Computed values

Formula & Case & Method & Remark & Result \\
\hline
Ge(100)-(2×1), with one H on each dimer atom & reaction PH2(tBu) → PH(tBu)* + H* (PH2(tBu) = (tert-butyl)phosphine), 1.28 nm² cell & ωB97M-V//r2SCAN+rVV10 & not checked against measurements & reaction energy (from the separated reactants to the adsorbed products) -0.46 eV \\
bare Si-Co-Si-terminated CoSi$_{2}$(111) surface & reaction RuO4 → RuO3* + O* (with further changes of bonds), 1.10 nm² surface unit cell & r2SCAN+rVV10 & not checked against measurements; other bonds change too & reaction energy (from the separated reactants to the adsorbed products) -8.02 eV \\
amorphous HfO$_{2}$ film surface with an areal OH density of 6.7/nm² & reaction [C6H5FN]* + HfCl4 → Cl* + [C6H5FN]HfCl3 at a full inhibitor layer of FC6H4NH2 (bound by FC6H4NH2 + OH* → C6H5NF* + H2O; 3.3 per nm²), less one molecule per cell,, 1.19 nm² surface unit cell & r2SCAN+rVV10 & not checked against measurements; in the adsorbed product the ligand only bridges to the surface; one patch of a glass that a learned potential made & reaction energy (from the separated reactants to the adsorbed products) -1.55 eV \\
Mo(110), with half a layer of O in threefold hollows (2×1) & reaction [C4H9S]* + Ru(EtCp)2 → EtCp* + [C4H9S]Ru(EtCp) (Ru(EtCp)2 = bis(ethylcyclopentadienyl)ruthenium) at a full inhibitor layer of butanethiol (bound by BuSH → C4H9S* + ½ H2; 5.0 per nm²), 1.82 nm² cell & optB88-vdW//r2SCAN+rVV10 & not checked against measurements; a product has no bond to the surface, and might desorb & reaction energy (from the separated reactants to the separated products) 3.25 eV \\